r2SCAN meta-GGA predicts that BaSr3Au3 (space group Cmcm) has a σ_abs/V for a small spherical nanoparticle in water at λ = 400–700 nm of 63 μm²/μm³ and a σ_abs/V for a small spherical nanoparticle in water at λ = 700–1350 nm of 7.0 μm²/μm³.
r2SCAN+rVV10 gives PdSr2Zn (space group R3m) a σ_abs/V for a small spherical nanoparticle in water at λ = 400–700 nm of 48 μm²/μm³ and a σ_abs/V for a small spherical nanoparticle in water at λ = 700–1350 nm of 8.7 μm²/μm³.